Simulation summary

When the Re_Hf defect in baddeleyite-type HfO2 (total magnetization (μB): 1 for q = -4, 0 for q = -5) is calculated with DD-r2SCAN (remark: an unsure charge correction; such values missed their lab check), the relaxation energy (charge -4, from the geometry of charge -5) is 0.85 eV, the Huang Rhys factor (charge -4, from the geometry of charge -5) is 23, the effective phonon energy (charge -4, along the -4/-5 configuration coordinate) is 29 meV, the relaxation energy (charge -5, from the geometry of charge -4) is 0.80 eV, the Huang Rhys factor (charge -5, from the geometry of charge -4) is 22 and the effective phonon energy (charge -5, along the -4/-5 configuration coordinate) is 28 meV.